RPBE on r2SCAN geometries run on H-Si(100)(2×1) with one Si-H bond on each dimer atom, one impact of a neutral 5 eV H atom, incident along the normal, on a line that passes 1.92 Å from Si 1.2 Å below the top and 0.14 Å from Si 2.5 Å below the top, slab at 0 K, at the moment of the greatest force on the projectile (remark: not checked against measurements; one trajectory, not a mean) finished: E_pot relative to the resting slab plus the isolated projectile = 4.75 eV